Simulation summary

| Formula | Space group | System | Functional | Result |
|---|---|---|---|---|
| O3W | No. 1 | - | DFT (r2SCAN) | shear modulus 22 GPa; Young's modulus 56 GPa |
| Co2Ir5Zn | P-6m2 | - | DFT (r2SCAN) | energy of formation 0.0 eV/atom |
| Se3Sn4Te | No. 198 | - | r²SCAN+rVV10 | volume 29 Å³/atom |
| Al3ErPt2 | No. 191 | (21-30) surface plane | DFT (r2SCAN) | surface energy 1.8 J/m2 |